Simulation summary

| crystal | symmetry | case | theory | remark | distance from Sn to In (the nearest In) [Å] | stretching force constant between Sn and In (the nearest In) [eV/Å²] | distance from Sn to In (the 2nd to 4th nearest In) [Å] | stretching force constant between Sn and In (the 2nd to 4th nearest In) [eV/Å²] |
|---|---|---|---|---|---|---|---|---|
| zinc blende indium arsenide | F-43m, No. 216 | Sn_{As} center, q = +1, 2 unpaired spins | hybrid DFT (HSE06) | rough, as its electronic state depends on the k-points | 2.79 | 5.7 | 2.82 | 3.6 |